First-principles data

According to r2SCAN meta-GGA, layered hexagonal (held flat) ZnO with Cd on 8.33% of the cation sites (clamped to the wurtzite phase's (0001) plane at +1% biaxial strain, one quasi-random Zn44Cd4O48 cell) (remark: not checked against measurements) has a ΔE vs. wurtzite film of 194.1 meV per formula unit.
At the DFT-LDA level, zinc and hafnium co-doped AlN, hexagonal BN-like polymorph with planarity enforced, 16.7% and 16.7% of cation sites respectively (on a wurtzite-phase (0001) template at +2% epitaxial strain, single quasirandom Al32Zn8Hf8N48 supercell) (remark: not checked against measurements) shows a ΔE vs. wurtzite film of 170.6 meV per formula unit.